compound, symmetry, system, theory, remark, axial ¹⁸¹Ta hyperfine coupling b (A∥ = a + 2b) [MHz]
monoclinic ZrO2, P21/c, "C on O's site next to Ta on Zr's site, charge 0, spin 1/2, on the O site with 4 Zr at a mean 2.21 Å, about C1 symmetry, nucleus: Ta with 6 O at 1.95 to 2.28 Å and 1 C at 2.04 Å, part of the defect, 2.04 Å from the atom with the most spin", HSE06, transition-metal guests' couplings missed their lab check; this charge is never the stable one; the isotropic part lacks core polarization; in a test radical the isotropic part was over 25% off the all-electron value, 3.30